Calculated properties

crystal	symmetry	case	theory	result
CdIn4P4Se	R3m	temperature: 300, mass of: Se, mass: 31.0	Boltzmann equation in r2SCAN+rVV10, with Se's mass set to 31	orientation-averaged phonon thermal conductivity at 300 K from the Boltzmann transport equation using r²SCAN and a modified mass for one element 17.37 W/(m·K); largest principal value of the r2SCAN BTE lattice thermal conductivity tensor at 300 K with the mass of one element artificially altered 19.79 W/(m·K); smallest principal component of the lattice thermal conductivity tensor at 300 K from the Boltzmann transport equation with r²SCAN and a modified mass for one element 12.53 W/(m·K); ratio of maximum to minimum directional lattice thermal conductivity at 300 K from the Boltzmann transport equation with r2SCAN and an altered atomic mass for one element 1.58; isotopically pure average lattice thermal conductivity at 300 K (r2SCAN, BTE, one element's mass changed) 17.73 W/(m·K); average phonon linewidth-to-frequency ratio at 300 K from the r2SCAN Boltzmann transport equation with the mass of one element modified 0.46 %
SrCuScTe3	No. 63	-	r2SCAN+rVV10	V/N 27.5 Å^3/atom
pyrite-type CdS2	Pa-3	temperature: 900, bands: hse06, carriers: electrons, doping: 19	r2SCAN's bands fitted to HSE06's (with spin-orbit coupling)	E_g of the adopted band structure in HSE06 with spin-orbit interaction 2.21 eV
As2TeS2	No. 34	-	r2SCAN+rVV10	bulk elastic modulus 19 GPa
monoclinic AlNbO4	-	-	r2SCAN with the gap of HSE06, with independent particles	193 nm k value of the film 0.88; refractive index n of the film at 193 nm 2.77
Ba3Al6Ge2O16	No. 5	-	DFT-HSE06	calculated electronic band gap 5.75 eV
zincblende CdSe	-	temperature: 300, mass of: Se, mass: 32.1	Boltzmann equation in r2SCAN+rVV10, with Se's mass set to 32.1	relative coherence contribution to the lattice thermal conductivity at 300 K (BTE, r2SCAN, one element's mass changed) 1.52 %; Γ_4ph/Γ_total of heat-carrying phonons at 300 K (r2SCAN, BTE, mass of one element changed) 43.2 %; phonon MFP at 50% κ_L accumulation at 300 K from the r2SCAN BTE with the atomic mass of one element modified 153.9 nm; a-axis lattice thermal conductivity κ_lat at 300 K with mass substitution on one element (r2SCAN, phonon BTE) 9.03 W/(m·K); κ_l,b (300 K, BTE, r2SCAN, mass substitution on one element) 9.03 W/(m·K); r²SCAN Boltzmann transport lattice thermal conductivity κ_lat along c at 300 K with an artificial mass for one element 9.03 W/(m·K)
CuMg5O6	C2	-	r2SCAN+U	elastic shear modulus 108 GPa; E 267 GPa
BaN4	No. 62	-	DFT-r2SCAN	maximum zone-center phonon frequency without the nonanalytic correction 2035 1/cm
CaRh3CuZn	No. 187	-	DFT-r2SCAN	net spin moment 0.22 μB per atom
Ta7Re4B4	Immm	(101) surface	DFT-r2SCAN	surface energy per unit area 3.41 J m-2
Ac4As3	No. 221	-	anisotropic Eliashberg theory in r2SCAN	r2SCAN superconducting critical temperature from the anisotropic Eliashberg equations 0.0 K
MnFeNi2B4	No. 44	-	DFT-r2SCAN	ΔE_f -0.31 eV per atom
SrCaZn2O4	No. 14	temperature: 300	DFT-r2SCAN	lattice thermal conductivity along the c axis at 300 K (BTE, r2SCAN) 2.53 W/(m·K)
Co3GeSi5	No. 156	-	DFT-r2SCAN	calculated electronic band gap 0.00 eV
Ti2Ni2Sn	P42/mnm	(100) surface, no spin	DFT-r2SCAN	vacuum work function 3.85 eV